DFT results

At the r²SCAN+rVV10 level, SiH4 adsorbed on amorphous SiO2 with 4.1 OH per nm² (1.45 nm² cell) (remark: not checked against measurements; one patch of a glass that a learned potential made; the slab has a lower form) shows a molecular adsorption energy (negative if bound) of -0.33 eV. According to r²SCAN + T-matrix and Boltzmann transport, zinc-site antimony (Sb_Zn) in ZnInGaO4 (zinc indium gallium oxide) [R3m, No. 160] (ordered host, defect charge +1, carrier scattering of phonons omitted, direction-averaged) (remark: this method missed its lab check on dopants that give free carriers; the defect's scattering is probably a little low; the real, disordered material conducts heat much less well) has a lattice thermal conductivity at 300 K (1e17 defects/cm³) of 24.7 W/(m K), a lattice thermal conductivity at 300 K (1e18 defects/cm³) of 23.8 W/(m K), a lattice thermal conductivity at 300 K (1e19 defects/cm³) of 20.1 W/(m K), a lattice thermal conductivity at 300 K (1e20 defects/cm³) of 12.5 W/(m K) and a lattice thermal conductivity at 300 K (1e21 defects/cm³) of 4.98 W/(m K). According to detailed balance with unit sticking on rev-vdW-DF2, Ru(cymene)(chd) adsorbed on Ru(10-15) (chd: 1,3-cyclohexadiene, cymene: p-cymene) (remark: this method missed its lab check on binding energies) has a log10 of the desorption rate constant in s⁻¹ (200 °C) of -42.0, a log10 of the desorption rate constant in s⁻¹ (300 °C) of -31.3 and a log10 of the desorption rate constant in s⁻¹ (400 °C) of -23.8. At the PBEsol ΔSCF on r²SCAN+rVV10 geometries level, an N atom (in C6H18N3Ti; bonded to 2 C and Ti; one of 3 alike) of the adsorbed product of the step Si-H* + Ti(NMe2)4 → Si-Ti(NMe2)3* + HNMe2 on hydrogen-passivated Si(100)-2×1 surface with a single H on every dimer atom (θ = 0.85 nm⁻²) (remark: its lab check passed, but had no case like this; the product may have lower forms) shows a core-level N 1s binding energy (from the vacuum level of the adsorbate-free surface, calibrated to one measured line) of 403.13 eV.